Calculated properties

PtAg2Cu3(11-20) (R3m) (4.1 Å thick) was studied in HSE06, where its calculated band gap equals 0.0 eV.
WRuCu2 (P4/mmm) was studied in HSE06, where its volume equals 13 Å³ per atom.
Within r²SCAN, a neutral platinum antisite on the germanium site (Pt_Ge) in CaPt4Ge2 (P42/mnm) (simulation box of 28 atoms) is found to have a mean outward shift of the defect site's first shell of neighbours of 0.117 Å and a largest shift of a host atom of 0.202 Å.
A neutral platinum antisite on the selenium site (Pt_Se) in Ti3PtSe6 (R-3) (30-atom simulation cell, with respect to the elemental phases) was studied in GGA-PBEsol, where its formation energy equals 1.8 eV.
Within r²SCAN, the (110) surface of Ca3Al2Ge4 (C2/m) (11.5 Å film) is found to have a surface energy of 0.9 J/m².
Within HSE12s+SOC, a (10-10)-oriented film of Y3PtIn3Sn2 (≈13-Å-thick layer with the outermost Sn substituted by Pb, indices in the ordered crystal's lattice basis) is found to have a work function of 3.5 eV.
Within r²SCAN, a lanthanum-for-barium substitution (La_Ba) in Ba2Ag3GaAl4 (C222) (1 in every 6 substituted) is found to have a substitution energy of -0.8 eV.
Within rVV10, a 2D form of MoVTe4 (Cm) (3-layer slab) (remark: doubtful) is found to have a work function of 4.9 eV.